Calculated properties

calcite-type indium borate [No. 167] | r²SCAN | electronic permittivity 3.42 | lowest optical vibration at Γ 155 cm⁻¹ | highest vibration at Γ, with the longitudinal shift 1389 cm⁻¹
scheelite-type silver perrhenate | r²SCAN | electronic permittivity 4.28 | lowest optical vibration 65 cm⁻¹ | highest vibration at Γ, with the longitudinal shift 958 cm⁻¹ | width of negative permittivity between 770 and 1250 cm⁻¹ 51 cm⁻¹
NaTlPtS₂ [No. 36] | PBE | electronic permittivity 10.07 | lowest optical vibration at Γ 25 cm⁻¹ | highest vibration at Γ, with the longitudinal shift 326 cm⁻¹
Sr₄BiSbO [No. 107] | r²SCAN | electronic permittivity 7.58 | lowest optical vibration at Γ 60 cm⁻¹ | highest vibration at Γ, with the longitudinal shift 323 cm⁻¹ | mean frequency of the polar vibrations 100 cm⁻¹
AgScTe2 [R-3m] | r²SCAN | electronic permittivity 12.37
sodium bromite (NaBrO₂) [No. 14] | r²SCAN | electronic permittivity 3.06 | lowest optical vibration at Γ 36 cm⁻¹ | highest vibration at Γ, with the longitudinal shift 724 cm⁻¹
Li2AlCl5 [P21] | r²SCAN | electronic permittivity 2.46
Li2HF [Pmc21] | r²SCAN | electronic permittivity 2.28 | lowest optical vibration at Γ 128 cm⁻¹ | highest vibration at Γ, with the longitudinal shift 1141 cm⁻¹ | mean frequency of the polar vibrations 433 cm⁻¹
BaNbVO₆ [No. 7] | r²SCAN | electronic permittivity 4.89 | lowest optical vibration at Γ 55 cm⁻¹ | highest vibration at Γ, with the longitudinal shift 962 cm⁻¹ | mean frequency of the polar vibrations 90 cm⁻¹
stibioclaudetite (SbAsO₃) [No. 14] | HSE06+D3 | electronic permittivity 4.11 | lowest optical vibration at Γ 29 cm⁻¹ | highest vibration at Γ, with the longitudinal shift 843 cm⁻¹ | birefringence within the layers 0.194
potassium tetracyanopalladate(II) (K₂Pd(CN)₄) [No. 12] | HSE06 | electronic permittivity 2.25 | lowest optical vibration at Γ 53 cm⁻¹ | highest vibration at Γ, with the longitudinal shift 2264 cm⁻¹
Li₂NbSbO₆ [No. 2] | r²SCAN | electronic permittivity 3.64 | lowest optical vibration at Γ 38 cm⁻¹ | highest vibration at Γ, with the longitudinal shift 808 cm⁻¹ | lowest polar vibration 233 cm⁻¹ | static birefringence 1.82
Li3Sc(BO3)2 [P21/c] | r²SCAN | electronic permittivity 2.94 | lowest optical vibration at Γ 96 cm⁻¹ | highest vibration at Γ, with the longitudinal shift 1398 cm⁻¹ | mean frequency of the polar vibrations 250 cm⁻¹
RbAlMo2O8 [P-3m1] | HSE06 | electronic permittivity 2.70 | lowest optical vibration at Γ 35 cm⁻¹ | highest vibration at Γ, with the longitudinal shift 1040 cm⁻¹
calcium thiocyanate (Ca(SCN)₂) [No. 14] | r²SCAN | electronic permittivity 3.13 | lowest optical vibration at Γ 38 cm⁻¹ | highest vibration at Γ, with the longitudinal shift 2127 cm⁻¹
LiBi₂SbO₆ [No. 146] | HSE06 | electronic permittivity 4.54 | lowest optical vibration at Γ 75 cm⁻¹ | highest vibration at Γ, with the longitudinal shift 675 cm⁻¹
Li2Sr2SbP [P-6m2] | r²SCAN | electronic permittivity 7.75
Na₂PoTe [No. 63] | r²SCAN | electronic permittivity 6.86
lanthanum oxysulfate (La₂O₂(SO₄)) [No. 15] | r²SCAN | electronic permittivity 3.59
B₂SO₆ [No. 5] | r²SCAN | electronic permittivity 2.52
Na2NiSe2 [Cmc21] | r²SCAN | electronic permittivity 7.22 | lowest optical vibration at Γ 27 cm⁻¹ | highest vibration at Γ, with the longitudinal shift 292 cm⁻¹
Li₃IBr₂ [No. 36] | r²SCAN | electronic permittivity 2.81 | lowest optical vibration at Γ 40 cm⁻¹ | highest vibration at Γ, with the longitudinal shift 362 cm⁻¹ | mean frequency of the polar vibrations 265 cm⁻¹
BaLa₂S₄ [No. 122] | r²SCAN | electronic permittivity 6.59
Li₄HfTe₂I₄ [No. 10] | r²SCAN | electronic permittivity 5.99 | lowest optical vibration 28 cm⁻¹ | highest vibration at Γ, with the longitudinal shift 304 cm⁻¹ | largest principal refractive index 2.87 | largest principal Born charge of Hf 9.49 e